Computed values

Q: What does HSE06 give for a-In-Ga-O (In:Ga = 2:1) containing an O_i defect (remark: a learned potential made the glass; not checked against measurements; it may sooner change its charge at some sites; a lower hop is often missed)?
A: The standard deviation over sites of the lowest single-hop barrier (charge -2, the spare oxide ion moves on) is 0.30 eV.

Q: What does optB88-vdW//rev-vdW-DF2 give for Ta(CH3)3(NH)Cl2* dissociation into Ta(CH3)3Cl2* + NH* on the nitrogen-terminated (10-11) surface of ε-TaN (remark: this method puts whole depositions too far uphill)?
A: The reaction energy for separately adsorbed reactants and products is -1.17 eV.

Task: estimate the LAK on r2SCAN geometries result for an O atom (bonded to 3 In and 1 Ga at 1.86 to 2.33 Å) in In-Ga-O in the amorphous phase (In:Ga at. ratio 3:1) (sample 7, generated by quenching, no defect introduced) (remark: such values missed their lab check; a learned potential made the glass).
Answer: ¹⁷O quadrupolar coupling constant C_Q -2.05 MHz

Task: estimate the PBEsol result for Al at an interstitial site in zircon-type ZrSiO4 (in the energetically most favorable arrangement on its migration route) (remark: not checked against measurements).
Answer: lowest eigenvalue of the elastic dipole tensor in charge state +3, with the Fermi level at the VBM (positive for lattice expansion) 6.5 eV, P2 (principal elastic dipole components ordered P1 ≤ P2 ≤ P3, positive = expansive), q = +3, EF = E_VBM 11.1 eV and largest principal value of the elastic dipole tensor in charge state +3 with the Fermi level at the VBM (positive for lattice expansion) 17.4 eV